PBEsol predicts that a pseudomorphic Ta overlayer on Pt(110) (remark: the same calculation in r2SCAN+rVV10 missed its lab check on wetting) has a per-atom energy of deposited monolayer 1 relative to the unstrained bulk metal (negative if the film wets the substrate) of -0.78 eV, an energy per atom to add ML 2, referenced to strain-free bulk metal of 0.32 eV, an energy per atom to add ML 3, referenced to strain-free bulk metal of -0.03 eV, a Δγ = (EML/sub − E_sub − N E_bulk)/A of -1.15 J m⁻², an energy released per atom on forming the first monolayer from free gas-phase atoms (positive if exothermic) of 9.71 eV and an energy of the substrate-capped first monolayer relative to the uncapped overlayer, per film atom of -1.33 eV. PBEsol predicts that a pseudomorphic Zn overlayer on Cu(111) (remark: the same calculation in r2SCAN+rVV10 missed its lab check on wetting) has a per-atom energy of deposited monolayer 1 relative to the unstrained bulk metal (negative if the film wets the substrate) of -0.36 eV, an energy per atom to add ML 2, referenced to strain-free bulk metal of -0.08 eV, an energy per atom to add ML 3, referenced to strain-free bulk metal of 0.04 eV, a Δγ = (EML/sub − E_sub − N E_bulk)/A of -1.05 J m⁻², an energy released per atom on forming the first monolayer from free gas-phase atoms (positive if exothermic) of 1.94 eV and an energy of the substrate-capped first monolayer relative to the uncapped overlayer, per film atom of 0.30 eV. PBEsol predicts that pseudomorphic Co on Ag(111) (remark: the same calculation in r2SCAN+rVV10 missed its lab check on wetting) has a per-atom energy of deposited monolayer 1 relative to the unstrained bulk metal (negative if the film wets the substrate) of 1.58 eV, an energy per atom to add ML 2, referenced to strain-free bulk metal of 0.12 eV, an energy per atom to add ML 3, referenced to strain-free bulk metal of 0.51 eV, a Δγ = (EML/sub − E_sub − N E_bulk)/A of 3.55 J m⁻², an energy released per atom on forming the first monolayer from free gas-phase atoms (positive if exothermic) of 4.24 eV and an energy of the substrate-capped first monolayer relative to the uncapped overlayer, per film atom of -0.45 eV. RPBE predicts that pseudomorphic Re on V(110) (remark: the same calculation in r2SCAN+rVV10 missed its lab check on wetting) has a per-atom energy of deposited monolayer 1 relative to the unstrained bulk metal (negative if the film wets the substrate) of -0.26 eV, an energy per atom to add ML 2, referenced to strain-free bulk metal of 0.48 eV, an energy per atom to add ML 3, referenced to strain-free bulk metal of 0.25 eV, a Δγ = (EML/sub − E_sub − N E_bulk)/A of -0.64 J m⁻², an energy released per atom on forming the first monolayer from free gas-phase atoms (positive if exothermic) of 7.30 eV and an energy of the substrate-capped first monolayer relative to the uncapped overlayer, per film atom of -0.14 eV. r²SCAN+rVV10 predicts that pseudomorphic Au on Mo(100) (remark: this method missed its lab check on wetting; the slab's magnetism may be an artefact) has a per-atom energy of deposited monolayer 1 relative to the unstrained bulk metal (negative if the film wets the substrate) of -0.77 eV, an energy per atom to add ML 2, referenced to strain-free bulk metal of -0.03 eV, an energy per atom to add ML 3, referenced to strain-free bulk metal of 0.03 eV, a Δγ = (EML/sub − E_sub − N E_bulk)/A of -1.24 J m⁻², an energy released per atom on forming the first monolayer from free gas-phase atoms (positive if exothermic) of 4.59 eV and an energy of the substrate-capped first monolayer relative to the uncapped overlayer, per film atom of 2.30 eV. PBEsol predicts that a pseudomorphic Ni overlayer on bare TiN(111)-Ti (remark: the same calculation in r2SCAN+rVV10 missed its lab check on wetting; the slab's magnetism may be an artefact) has a per-atom energy of deposited monolayer 1 relative to the unstrained bulk metal (negative if the film wets the substrate) of -0.12 eV, an energy per atom to add ML 2, referenced to strain-free bulk metal of 0.91 eV, an energy per atom to add ML 3, referenced to strain-free bulk metal of 0.48 eV, a Δγ = (EML/sub − E_sub − N E_bulk)/A of -0.25 J m⁻² and an energy released per atom on forming the first monolayer from free gas-phase atoms (positive if exothermic) of 5.58 eV. rev-vdW-DF2 gives a pseudomorphic Ru overlayer on Ta(100) (remark: the same calculation in r2SCAN+rVV10 missed its lab check on wetting) a per-atom energy of deposited monolayer 1 relative to the unstrained bulk metal (negative if the film wets the substrate) of -0.78 eV, an energy per atom to add ML 2, referenced to strain-free bulk metal of 0.91 eV, an energy per atom to add ML 3, referenced to strain-free bulk metal of 0.61 eV, a Δγ = (EML/sub − E_sub − N E_bulk)/A of -1.15 J m⁻², an energy released per atom on forming the first monolayer from free gas-phase atoms (positive if exothermic) of 7.94 eV and an energy of the substrate-capped first monolayer relative to the uncapped overlayer, per film atom of 0.42 eV. r²SCAN+rVV10 predicts that a pseudomorphic Zn overlayer on Ag(111) (remark: this method missed its lab check on wetting) has a per-atom energy of deposited monolayer 1 relative to the unstrained bulk metal (negative if the film wets the substrate) of 0.02 eV, an energy per atom to add ML 2, referenced to strain-free bulk metal of -0.02 eV, an energy per atom to add ML 3, referenced to strain-free bulk metal of 0.01 eV, a Δγ = (EML/sub − E_sub − N E_bulk)/A of 0.05 J m⁻², an energy released per atom on forming the first monolayer from free gas-phase atoms (positive if exothermic) of 1.66 eV and an energy of the substrate-capped first monolayer relative to the uncapped overlayer, per film atom of -0.04 eV. PBEsol gives pseudomorphic Al on Zn(0001) (remark: the same calculation in r2SCAN+rVV10 missed its lab check on wetting) a per-atom energy of deposited monolayer 1 relative to the unstrained bulk metal (negative if the film wets the substrate) of 0.31 eV, an energy per atom to add ML 2, referenced to strain-free bulk metal of 0.18 eV, an energy per atom to add ML 3, referenced to strain-free bulk metal of 0.16 eV, a Δγ = (EML/sub − E_sub − N E_bulk)/A of 0.86 J m⁻², an energy released per atom on forming the first monolayer from free gas-phase atoms (positive if exothermic) of 3.50 eV and an energy of the substrate-capped first monolayer relative to the uncapped overlayer, per film atom of -0.07 eV. RPBE predicts that a pseudomorphic Ni overlayer on Ru(0001) (remark: the same calculation in r2SCAN+rVV10 missed its lab check on wetting) has a per-atom energy of deposited monolayer 1 relative to the unstrained bulk metal (negative if the film wets the substrate) of -0.08 eV, an energy per atom to add ML 2, referenced to strain-free bulk metal of 0.16 eV, an energy per atom to add ML 3, referenced to strain-free bulk metal of 0.15 eV, a Δγ = (EML/sub − E_sub − N E_bulk)/A of -0.20 J m⁻², an energy released per atom on forming the first monolayer from free gas-phase atoms (positive if exothermic) of 4.21 eV and an energy of the substrate-capped first monolayer relative to the uncapped overlayer, per film atom of 0.52 eV. r²SCAN+rVV10 gives a pseudomorphic Co overlayer on Pt(100) (remark: this method missed its lab check on wetting; the reference is hcp Co, though this method puts fcc lower) a per-atom energy of deposited monolayer 1 relative to the unstrained bulk metal (negative if the film wets the substrate) of -0.05 eV and a Δγ = (EML/sub − E_sub − N E_bulk)/A of -0.10 J m⁻². RPBE predicts that pseudomorphic V on Au(110) (remark: the same calculation in r2SCAN+rVV10 missed its lab check on wetting; includes a change of the substrate itself) has a per-atom energy of deposited monolayer 1 relative to the unstrained bulk metal (negative if the film wets the substrate) of 0.92 eV, an energy per atom to add ML 2, referenced to strain-free bulk metal of 0.84 eV, a Δγ = (EML/sub − E_sub − N E_bulk)/A of 1.19 J m⁻², an energy released per atom on forming the first monolayer from free gas-phase atoms (positive if exothermic) of 3.91 eV and an energy of the substrate-capped first monolayer relative to the uncapped overlayer, per film atom of -0.58 eV. r²SCAN+rVV10 predicts that Au grown pseudomorphically on the clean MgO(100) surface (remark: this method missed its lab check on wetting) has a per-atom energy of deposited monolayer 1 relative to the unstrained bulk metal (negative if the film wets the substrate) of 1.10 eV, an energy per atom to add ML 2, referenced to strain-free bulk metal of 0.01 eV, an energy per atom to add ML 3, referenced to strain-free bulk metal of -0.03 eV, a Δγ = (EML/sub − E_sub − N E_bulk)/A of 1.99 J m⁻² and an energy released per atom on forming the first monolayer from free gas-phase atoms (positive if exothermic) of 2.72 eV. RPBE predicts that a pseudomorphic Pt overlayer on Rh(111) (remark: the same calculation in r2SCAN+rVV10 missed its lab check on wetting) has a per-atom energy of deposited monolayer 1 relative to the unstrained bulk metal (negative if the film wets the substrate) of -0.36 eV, an energy per atom to add ML 2, referenced to strain-free bulk metal of 0.05 eV, an energy per atom to add ML 3, referenced to strain-free bulk metal of 0.06 eV, a Δγ = (EML/sub − E_sub − N E_bulk)/A of -0.89 J m⁻², an energy released per atom on forming the first monolayer from free gas-phase atoms (positive if exothermic) of 5.19 eV and an energy of the substrate-capped first monolayer relative to the uncapped overlayer, per film atom of 0.43 eV. r²SCAN+rVV10 gives pseudomorphic Nb on Ru(0001) (remark: this method missed its lab check on wetting) a per-atom energy of deposited monolayer 1 relative to the unstrained bulk metal (negative if the film wets the substrate) of 0.12 eV, an energy per atom to add ML 2, referenced to strain-free bulk metal of 0.31 eV, an energy per atom to add ML 3, referenced to strain-free bulk metal of 0.42 eV, a Δγ = (EML/sub − E_sub − N E_bulk)/A of 0.31 J m⁻², an energy released per atom on forming the first monolayer from free gas-phase atoms (positive if exothermic) of 6.64 eV and an energy of the substrate-capped first monolayer relative to the uncapped overlayer, per film atom of 0.01 eV. r²SCAN+rVV10 gives pseudomorphic Ir on V(110) (remark: this method missed its lab check on wetting; the program warned about an electronic state; the slab's magnetism may be an artefact) a per-atom energy of deposited monolayer 1 relative to the unstrained bulk metal (negative if the film wets the substrate) of -0.66 eV, a Δγ = (EML/sub − E_sub − N E_bulk)/A of -1.69 J m⁻² and an energy released per atom on forming the first monolayer from free gas-phase atoms (positive if exothermic) of 8.24 eV. PBEsol gives a pseudomorphic Au overlayer on bare WC(0001)-W (remark: the same calculation in r2SCAN+rVV10 missed its lab check on wetting) a per-atom energy of deposited monolayer 1 relative to the unstrained bulk metal (negative if the film wets the substrate) of -0.75 eV, an energy per atom to add ML 2, referenced to strain-free bulk metal of -0.16 eV, an energy per atom to add ML 3, referenced to strain-free bulk metal of -0.07 eV, a Δγ = (EML/sub − E_sub − N E_bulk)/A of -1.64 J m⁻² and an energy released per atom on forming the first monolayer from free gas-phase atoms (positive if exothermic) of 4.48 eV. r²SCAN+rVV10 predicts that a pseudomorphic Ta overlayer on bare WC(0001)-W (remark: this method missed its lab check on wetting) has a per-atom energy of deposited monolayer 1 relative to the unstrained bulk metal (negative if the film wets the substrate) of -0.06 eV, an energy per atom to add ML 2, referenced to strain-free bulk metal of 0.06 eV, an energy per atom to add ML 3, referenced to strain-free bulk metal of 0.11 eV, a Δγ = (EML/sub − E_sub − N E_bulk)/A of -0.14 J m⁻² and an energy released per atom on forming the first monolayer from free gas-phase atoms (positive if exothermic) of 8.37 eV. RPBE gives a pseudomorphic Pd overlayer on Cu(110) (remark: the same calculation in r2SCAN+rVV10 missed its lab check on wetting; this method wrongly makes the bulk metal magnetic) a per-atom energy of deposited monolayer 1 relative to the unstrained bulk metal (negative if the film wets the substrate) of -0.17 eV, an energy per atom to add ML 2, referenced to strain-free bulk metal of 0.14 eV, an energy per atom to add ML 3, referenced to strain-free bulk metal of 0.13 eV and a Δγ = (EML/sub − E_sub − N E_bulk)/A of -0.28 J m⁻². PBEsol predicts that a pseudomorphic Au overlayer on Pt(110) (remark: the same calculation in r2SCAN+rVV10 missed its lab check on wetting) has a per-atom energy of deposited monolayer 1 relative to the unstrained bulk metal (negative if the film wets the substrate) of -0.50 eV, an energy per atom to add ML 2, referenced to strain-free bulk metal of -0.04 eV, an energy per atom to add ML 3, referenced to strain-free bulk metal of -0.05 eV, a Δγ = (EML/sub − E_sub − N E_bulk)/A of -0.73 J m⁻², an energy released per atom on forming the first monolayer from free gas-phase atoms (positive if exothermic) of 4.23 eV and an energy of the substrate-capped first monolayer relative to the uncapped overlayer, per film atom of 0.67 eV. PBEsol predicts that pseudomorphic Os on Fe(100) (remark: the same calculation in r2SCAN+rVV10 missed its lab check on wetting) has a per-atom energy of deposited monolayer 1 relative to the unstrained bulk metal (negative if the film wets the substrate) of 0.58 eV, an energy per atom to add ML 2, referenced to strain-free bulk metal of 0.37 eV, an energy per atom to add ML 3, referenced to strain-free bulk metal of 0.16 eV, a Δγ = (EML/sub − E_sub − N E_bulk)/A of 1.19 J m⁻², an energy released per atom on forming the first monolayer from free gas-phase atoms (positive if exothermic) of 8.88 eV and an energy of the substrate-capped first monolayer relative to the uncapped overlayer, per film atom of -0.21 eV. rev-vdW-DF2 gives a pseudomorphic Nb overlayer on Pd(100) (remark: the same calculation in r2SCAN+rVV10 missed its lab check on wetting) a per-atom energy of deposited monolayer 1 relative to the unstrained bulk metal (negative if the film wets the substrate) of 0.08 eV, an energy per atom to add ML 2, referenced to strain-free bulk metal of -0.34 eV, an energy per atom to add ML 3, referenced to strain-free bulk metal of 0.29 eV, a Δγ = (EML/sub − E_sub − N E_bulk)/A of 0.16 J m⁻² and an energy of the substrate-capped first monolayer relative to the uncapped overlayer, per film atom of -1.29 eV. RPBE predicts that a pseudomorphic Al overlayer on Ta(100) (remark: the same calculation in r2SCAN+rVV10 missed its lab check on wetting) has a per-atom energy of deposited monolayer 1 relative to the unstrained bulk metal (negative if the film wets the substrate) of -1.13 eV, an energy per atom to add ML 2, referenced to strain-free bulk metal of 0.21 eV, an energy per atom to add ML 3, referenced to strain-free bulk metal of -0.13 eV, a Δγ = (EML/sub − E_sub − N E_bulk)/A of -1.63 J m⁻², an energy released per atom on forming the first monolayer from free gas-phase atoms (positive if exothermic) of 4.29 eV and an energy of the substrate-capped first monolayer relative to the uncapped overlayer, per film atom of 1.31 eV. rev-vdW-DF2 predicts that a pseudomorphic Ta overlayer on Re(0001) (remark: the same calculation in r2SCAN+rVV10 missed its lab check on wetting) has a per-atom energy of deposited monolayer 1 relative to the unstrained bulk metal (negative if the film wets the substrate) of 0.15 eV, an energy per atom to add ML 2, referenced to strain-free bulk metal of 0.21 eV, an energy per atom to add ML 3, referenced to strain-free bulk metal of 0.27 eV, a Δγ = (EML/sub − E_sub − N E_bulk)/A of 0.35 J m⁻², an energy released per atom on forming the first monolayer from free gas-phase atoms (positive if exothermic) of 8.11 eV and an energy of the substrate-capped first monolayer relative to the uncapped overlayer, per film atom of 0.22 eV. PBEsol predicts that pseudomorphic Cu on Fe(100) (remark: the same calculation in r2SCAN+rVV10 missed its lab check on wetting) has a per-atom energy of deposited monolayer 1 relative to the unstrained bulk metal (negative if the film wets the substrate) of -0.19 eV, an energy per atom to add ML 2, referenced to strain-free bulk metal of 0.04 eV, an energy per atom to add ML 3, referenced to strain-free bulk metal of 0.02 eV, a Δγ = (EML/sub − E_sub − N E_bulk)/A of -0.39 J m⁻², an energy released per atom on forming the first monolayer from free gas-phase atoms (positive if exothermic) of 4.26 eV and an energy of the substrate-capped first monolayer relative to the uncapped overlayer, per film atom of 0.83 eV. PBEsol predicts that pseudomorphic Ir on Mo(110) (remark: the same calculation in r2SCAN+rVV10 missed its lab check on wetting) has a per-atom energy of deposited monolayer 1 relative to the unstrained bulk metal (negative if the film wets the substrate) of -0.38 eV, an energy per atom to add ML 2, referenced to strain-free bulk metal of 0.56 eV, an energy per atom to add ML 3, referenced to strain-free bulk metal of 0.28 eV, a Δγ = (EML/sub − E_sub − N E_bulk)/A of -0.87 J m⁻², an energy released per atom on forming the first monolayer from free gas-phase atoms (positive if exothermic) of 8.75 eV and an energy of the substrate-capped first monolayer relative to the uncapped overlayer, per film atom of 0.39 eV. PBEsol predicts that a pseudomorphic Ru overlayer on V(110) (remark: the same calculation in r2SCAN+rVV10 missed its lab check on wetting) has a per-atom energy of deposited monolayer 1 relative to the unstrained bulk metal (negative if the film wets the substrate) of -0.23 eV, an energy per atom to add ML 2, referenced to strain-free bulk metal of 0.61 eV, an energy per atom to add ML 3, referenced to strain-free bulk metal of 0.30 eV, a Δγ = (EML/sub − E_sub − N E_bulk)/A of -0.60 J m⁻², an energy released per atom on forming the first monolayer from free gas-phase atoms (positive if exothermic) of 8.00 eV and an energy of the substrate-capped first monolayer relative to the uncapped overlayer, per film atom of 0.14 eV. RPBE gives a pseudomorphic V film on fcc Co(110) (remark: the same calculation in r2SCAN+rVV10 missed its lab check on wetting) a per-atom energy of deposited monolayer 1 relative to the unstrained bulk metal (negative if the film wets the substrate) of 0.12 eV, an energy per atom to add ML 2, referenced to strain-free bulk metal of 0.25 eV, an energy per atom to add ML 3, referenced to strain-free bulk metal of 0.13 eV, a Δγ = (EML/sub − E_sub − N E_bulk)/A of 0.22 J m⁻², an energy released per atom on forming the first monolayer from free gas-phase atoms (positive if exothermic) of 4.71 eV and an energy of the substrate-capped first monolayer relative to the uncapped overlayer, per film atom of -0.09 eV. rev-vdW-DF2 gives pseudomorphic V on Pd(111) (remark: the same calculation in r2SCAN+rVV10 missed its lab check on wetting) a per-atom energy of deposited monolayer 1 relative to the unstrained bulk metal (negative if the film wets the substrate) of 0.33 eV, an energy per atom to add ML 2, referenced to strain-free bulk metal of -0.22 eV, an energy per atom to add ML 3, referenced to strain-free bulk metal of 0.08 eV, a Δγ = (EML/sub − E_sub − N E_bulk)/A of 0.80 J m⁻² and an energy of the substrate-capped first monolayer relative to the uncapped overlayer, per film atom of -1.16 eV. PBEsol gives pseudomorphic Pd on single-layer WSe2 (remark: the same calculation in r2SCAN+rVV10 missed its lab check on wetting) a per-atom energy of deposited monolayer 1 relative to the unstrained bulk metal (negative if the film wets the substrate) of 1.58 eV, an energy per atom to add ML 2, referenced to strain-free bulk metal of 0.64 eV, an energy per atom to add ML 3, referenced to strain-free bulk metal of 0.29 eV, a Δγ = (EML/sub − E_sub − N E_bulk)/A of 2.72 J m⁻² and an energy released per atom on forming the first monolayer from free gas-phase atoms (positive if exothermic) of 2.87 eV. RPBE predicts that pseudomorphic Nb on Pt(110) (remark: the same calculation in r2SCAN+rVV10 missed its lab check on wetting; the program warned about an electronic state) has a per-atom energy of deposited monolayer 1 relative to the unstrained bulk metal (negative if the film wets the substrate) of -0.77 eV, an energy per atom to add ML 2, referenced to strain-free bulk metal of 0.31 eV, an energy per atom to add ML 3, referenced to strain-free bulk metal of 0.05 eV, a Δγ = (EML/sub − E_sub − N E_bulk)/A of -1.10 J m⁻², an energy released per atom on forming the first monolayer from free gas-phase atoms (positive if exothermic) of 7.16 eV and an energy of the substrate-capped first monolayer relative to the uncapped overlayer, per film atom of -1.16 eV. PBEsol predicts that a pseudomorphic Cu overlayer on Au(100) (remark: the same calculation in r2SCAN+rVV10 missed its lab check on wetting) has a per-atom energy of deposited monolayer 1 relative to the unstrained bulk metal (negative if the film wets the substrate) of 0.31 eV, an energy per atom to add ML 2, referenced to strain-free bulk metal of 0.08 eV, an energy per atom to add ML 3, referenced to strain-free bulk metal of 0.05 eV, a Δγ = (EML/sub − E_sub − N E_bulk)/A of 0.61 J m⁻², an energy released per atom on forming the first monolayer from free gas-phase atoms (positive if exothermic) of 3.76 eV and an energy of the substrate-capped first monolayer relative to the uncapped overlayer, per film atom of -0.51 eV.